We ran PBEsol + Landauer transport on the bcc W Σ3 (112)[1-10] coherent twin boundary with Ta at the boundary (substitutional (W replaced), solute loading 1.36 atoms per nm²) (remark: the same calculation in r2SCAN missed its lab check on pure metals' clean boundaries; the solute hardly binds there; the solute's site lies off the boundary plane; may not be converged) and found that its ΔRA relative to the clean boundary is 0.034 fΩ m², its specific resistance is 0.998 fΩ m², its electron reflection coefficient R (mean) is 47.9 % and its Landauer–Büttiker conductance per unit area is 0.4801 ×10¹⁵ S/m².
We ran LAK + Landauer transport on W at the Σ7 (321)[-111] symmetric tilt grain boundary in fcc Ir (substituting for Ir, 1.21 solute atoms per nm²) (remark: the same calculation in r2SCAN missed its lab check on pure metals' clean boundaries; the solute hardly binds there; the solute's site lies off the boundary plane; may not be converged) and found that its ΔRA relative to the clean boundary is 0.076 fΩ m², its specific resistance is 0.892 fΩ m², its electron reflection coefficient R (mean) is 63.8 % and its Landauer–Büttiker conductance per unit area is 0.7145 ×10¹⁵ S/m².